DFT results

Crystal	Symmetry	Case	Functional	Result
ScTaFe4	F-43m	neutral iron on the scandium site (Fe_Sc), 24-atom supercell	GGA-PBEsol	DOS near EF (about ±0.4 eV) 1.048 states/eV per atom; degree of spin polarisation around EF -18.05 %; net spin magnetisation per cell 25.4 μ_B; highest spin magnetic moment among all atomic sites 2.427 μ_B
Sc2Rh4ZnSn	R-3m	-	HSE03	DOS near EF (about ±0.4 eV) 0.217 states/eV per atom
RuPd2NiGe2	P42/nmc	-	HSE	DOS near EF (about ±0.4 eV) 0.444 states/eV per atom
SrHf3As4	P63/mmc	Zr substituting for Hf (site 2 of 2), 1 in 18	HSE	DOS near EF (about ±0.4 eV) 0.288 states/eV per atom
In6Ga	C2/m	neutral hydrogen in an interstitial position (H_i), 28-atom supercell	GGA-PBEsol	DOS near EF (about ±0.4 eV) 0.433 states/eV per atom
La10Ge3As3	P31m	neutral H interstitial, 48-atom cell	HISS	DOS near EF (about ±0.4 eV) 0.669 states/eV per atom
Pt2AgTe3	P-3m1	-	HSE	DOS near EF (about ±0.4 eV) 0.195 states/eV per atom
TiMo	Pm-3m	-	GGA-PBEsol	DOS near EF (about ±0.4 eV) 1.474 states/eV per atom; enthalpy of mixing ΔH_mix with respect to pure Im-3m molybdenum and Im-3m titanium -100.2 meV atom⁻¹
Ag8Sn	I4/mmm	Pb substituting for Ag (next to 10 Ag and 2 Sn), 1 in 24	GGA-PBEsol	DOS near EF (about ±0.4 eV) 0.274 states/eV per atom
NbAu2	P6/mmm	-	N12	DOS near EF (about ±0.4 eV) 0.386 states/eV per atom
pentatantalum trisilicide	Fmmm	manganese dopant on a silicon site (Mn_Si) (10-fold site), 1 out of 12	HSE03	DOS near EF (about ±0.4 eV) 0.274 states/eV per atom; degree of spin polarisation around EF -7.09 %; net spin magnetisation per cell 4.087 μ_B; highest spin magnetic moment among all atomic sites 3.959 μ_B
Zr3Pt2AuAl3	P31m	neutral gold on the aluminum site (Au_Al), 54-atom supercell	MGGAC	DOS near EF (about ±0.4 eV) 0.513 states/eV per atom